DFT results

| Compound | Symmetry | Case | Theory | Remark | Formation enthalpy [eV] |
|---|---|---|---|---|---|
| Ca2IrRh3 | R-3m | neutral Ir vacancy, 24-atom cell, from the pure elements | r2SCAN-L | doubtful: it includes the strain energy of another functional's geometry | 1.5 |